Computed values

crystal	space group	theory	electron effective mass [m_e]
Sr2ZrHfO6	Amm2	vdW-DF	0.61